{"formula": "glaucochroite (CaMnSiO4)", "xc": "r²SCAN+U and HSE06", "highest polar longitudinal optical phonon frequency [cm^-1]": 1027}
{"formula": "orthorhombic CsSmZnTe3", "sg": "Cmcm, No. 63", "xc": "r²SCAN and r²SCAN+rVV10", "highest polar longitudinal optical phonon frequency [cm^-1]": 194}
{"formula": "tetragonal LaYV2O8", "sg": "I-4m2, No. 119", "xc": "r²SCAN", "highest polar longitudinal optical phonon frequency [cm^-1]": 953}
{"formula": "Ba5Sc6O14", "sg": "Cmc21", "xc": "r²SCAN", "highest polar longitudinal optical phonon frequency [cm^-1]": 745}
{"formula": "orthorhombic Cs2AgTaS4", "sg": "Fddd, No. 70", "xc": "r²SCAN and r²SCAN+rVV10", "highest polar longitudinal optical phonon frequency [cm^-1]": 421}
{"formula": "triclinic Rb2UO2Cl4·2H2O", "sg": "P-1, No. 2", "xc": "r²SCAN", "highest polar longitudinal optical phonon frequency [cm^-1]": 3755}
{"formula": "rhombohedral Sr3GaRhO6", "sg": "R-3c, No. 167", "xc": "r²SCAN", "highest polar longitudinal optical phonon frequency [cm^-1]": 640}
{"formula": "trigonal ThSnI6", "sg": "P-31c, No. 163", "xc": "r²SCAN and r²SCAN+rVV10", "highest polar longitudinal optical phonon frequency [cm^-1]": 161}
{"formula": "tetragonal ZnMnAl4Se8", "sg": "P-4, No. 81", "xc": "r²SCAN+rVV10 and HSE06", "highest polar longitudinal optical phonon frequency [cm^-1]": 402}
{"formula": "monoclinic Ga2Te5", "sg": "Cc, No. 9", "xc": "r²SCAN and r²SCAN+rVV10", "highest polar longitudinal optical phonon frequency [cm^-1]": 250}
{"formula": "MnGeS4", "sg": "C2/m", "xc": "r²SCAN+rVV10 and PBEsol+U", "highest polar longitudinal optical phonon frequency [cm^-1]": 390}
{"formula": "tetragonal Y2O2(SeO4)", "sg": "I41/acd, No. 142", "xc": "r²SCAN", "highest polar longitudinal optical phonon frequency [cm^-1]": 923}
{"formula": "CoSO4·H2O", "sg": "C2/c", "xc": "r²SCAN+U and HSE06", "highest polar longitudinal optical phonon frequency [cm^-1]": 3432}
{"formula": "Ag3AsO4", "sg": "C2/c", "xc": "r²SCAN", "highest polar longitudinal optical phonon frequency [cm^-1]": 810}
{"formula": "tetragonal SrCa2SbN", "sg": "P4/mmm, No. 123", "xc": "r²SCAN", "highest polar longitudinal optical phonon frequency [cm^-1]": 418}
{"formula": "γ-CoV2O6", "sg": "P-1", "xc": "r²SCAN+U and HSE06", "highest polar longitudinal optical phonon frequency [cm^-1]": 1024}
{"formula": "BiSc(BO3)2", "sg": "R-3", "xc": "r²SCAN", "highest polar longitudinal optical phonon frequency [cm^-1]": 1354}
{"formula": "BaCaMgAs2", "sg": "Cmc21", "xc": "r²SCAN and r²SCAN+rVV10", "highest polar longitudinal optical phonon frequency [cm^-1]": 310}
{"formula": "Sr2LaSbO6", "sg": "P21/c", "xc": "r²SCAN", "highest polar longitudinal optical phonon frequency [cm^-1]": 680}
{"formula": "NbP2Se6", "sg": "P1", "xc": "r²SCAN+rVV10 and HSE06", "highest polar longitudinal optical phonon frequency [cm^-1]": 499}
{"formula": "monoclinic SrGe2F6", "sg": "C2/m, No. 12", "xc": "r²SCAN and r²SCAN+rVV10", "highest polar longitudinal optical phonon frequency [cm^-1]": 591}
{"formula": "orthorhombic NaAs", "sg": "P212121, No. 19", "xc": "r²SCAN", "highest polar longitudinal optical phonon frequency [cm^-1]": 230}
{"formula": "orthorhombic Ca2MgSbAs", "sg": "Cmc21, No. 36", "xc": "r²SCAN and r²SCAN+rVV10", "highest polar longitudinal optical phonon frequency [cm^-1]": 303}
{"formula": "orthorhombic Mg6NiFeO8", "sg": "Pmmm, No. 47", "xc": "r²SCAN+U and HSE06", "highest polar longitudinal optical phonon frequency [cm^-1]": 693}
{"formula": "orthorhombic Cs2Pt3USe6", "sg": "Fmmm, No. 69", "xc": "r²SCAN+rVV10 and PBEsol+U", "highest polar longitudinal optical phonon frequency [cm^-1]": 240}
{"formula": "monoclinic La3Si2O7Cl3", "sg": "P21, No. 4", "xc": "r²SCAN", "highest polar longitudinal optical phonon frequency [cm^-1]": 1089}
{"formula": "orthorhombic CaAl2Se4", "sg": "Cccm, No. 66", "xc": "r²SCAN and r²SCAN+rVV10", "highest polar longitudinal optical phonon frequency [cm^-1]": 418}
{"formula": "cubic Hg3S2F2", "sg": "I213, No. 199", "xc": "r²SCAN", "highest polar longitudinal optical phonon frequency [cm^-1]": 331}
{"formula": "NaLa2IrO6", "sg": "P21/c", "xc": "r²SCAN and HSE06", "highest polar longitudinal optical phonon frequency [cm^-1]": 693}
{"formula": "rhombohedral K3(B12H12)Br", "sg": "R-3m, No. 166", "xc": "r²SCAN", "highest polar longitudinal optical phonon frequency [cm^-1]": 2622}
{"formula": "orthorhombic BaCuTe2O7", "sg": "Ama2, No. 40", "xc": "r²SCAN and HSE06", "highest polar longitudinal optical phonon frequency [cm^-1]": 787}
{"formula": "orthorhombic BaBiO2Cl", "sg": "Cmcm, No. 63", "xc": "r²SCAN", "highest polar longitudinal optical phonon frequency [cm^-1]": 583}